First-principles data

K2Zn3O4 [C2/c, #15], F_O center (site 1 of 2), 1 in 16 by r²SCAN+D3(BJ)-ATM (remark: doubtful: it includes the strain energy of another functional's geometry) → energy of substitution 0.21 eV
Mg3CdZn2S6 [R3m, #160], P_S center (site 5 of 6), 1 in 18 by r²SCAN+D3(BJ) (remark: doubtful: it includes the strain energy of another functional's geometry) → energy of substitution 2.74 eV
ordered In0.25Ga0.75P0.5As0.5 [Amm2, #38], Se_As center, 1 in 8 by DFT-PBEsol → energy of substitution 0.23 eV
pentatungsten trisilicide [C2/c, #15], Bi_W center (15-fold site), 1 in 20 by DFT-r2SCAN → energy of substitution 4.86 eV
ordered HfGe1.5Si0.5N4 [Cm, #8], In_Ge center (3-fold site), 1 in 6 by SevenNet-0+D3(BJ) (machine-learned potential) → energy of substitution 0.82 eV
chalcopyrite copper gallium sulfide, Pt_Ga center, 1 in 8 by mBEEF (remark: doubtful: it includes the strain energy of another functional's geometry) → energy of substitution 2.76 eV
double perovskite Ba2YSbO6, Er_Y center, 1 in 4 by DFT-r2SCAN → energy of substitution 0.81 eV
Ti6Ir7Al16 [Fm-3m, #225], Au_Ir center (site 1 of 2), 1 in 7 by vdW-DF-cx (remark: doubtful: it includes the strain energy of another functional's geometry) → energy of substitution 0.80 eV
pyrite-type tin dioxide [Pa-3, #205], Ta_Sn center, 1 in 8 by DFT-r2SCAN → energy of substitution -2.80 eV
Pd12Au3Sb [P4/mmm], In substituting for Au (site 1 of 2), 1 in 6 by DFT-PBEsol (remark: doubtful) → energy of substitution -1.73 eV
Rb3PdF5 [P4/mbm, #127], Cl_F center (next to 4 Rb), 1 in 20 by r²SCAN+D3(BJ)-ATM → energy of substitution 1.60 eV
La5In3O [Fmmm, #69], Pb_In center (9-fold site), 1 in 12 by DFT-HSE06 → energy of substitution -0.50 eV
ordered YSc2.5Al0.5N4 [C2/m, #12], P_N center (next to 4 Sc and 2 Y), 1 in 16 by SCAN+rVV10 (remark: doubtful: it includes the strain energy of another functional's geometry) → energy of substitution 3.59 eV
ZrMoCN [P3, #143], Sn_Zr center (3-fold site), 1 in 9 by AM05 (remark: doubtful: it includes the strain energy of another functional's geometry) → energy of substitution 2.97 eV
Na2PdS2 [Cmc21], Se substituting for S (5-fold site), 1 in 20 by DFT-PBEsol → energy of substitution 0.23 eV
L12 NbIr3, W_Nb center, 1 in 8 by LAK (remark: doubtful: it includes the strain energy of another functional's geometry) → energy of substitution 1.49 eV
Ba4PdP2 [I-42d], Cu substituting for Pd, 1 in 4 by DFT-HSE06 (remark: doubtful: it includes the strain energy of another functional's geometry) → energy of substitution 1.66 eV
ZrGaSe [P4/nmm, #129], I_Se center, 1 in 8 by DFT-r2SCAN → energy of substitution 1.49 eV
w-indium nitride, Ag_In center, 1 in 18 by r²SCAN+rVV10 → energy of substitution 4.64 eV
SrRh2As2 [P21/c], La substituting for Sr, 1 in 8 by DFT-HSE06 (remark: doubtful: it includes the strain energy of another functional's geometry) → energy of substitution -0.51 eV
SnSb2Te4 [R-3m, #166], S_Te center (3-fold site), 1 in 16 by DFT (LDA) (remark: doubtful: it includes the strain energy of another functional's geometry) → energy of substitution -0.17 eV
pyrite-type palladium pernitride, F_N center, 1 in 32 by r²SCAN+D3(BJ) (remark: doubtful) → energy of substitution -0.22 eV
RuCo5Al6 [C2/m, #12], Ni_Co center (site 1 of 3), 1 in 15 by r²SCAN+rVV10 → energy of substitution -0.20 eV
delafossite silver indium oxide [R-3m, #166], Ca_Ag center, 1 in 7 by MS0 (remark: doubtful: it includes the strain energy of another functional's geometry) → energy of substitution -3.25 eV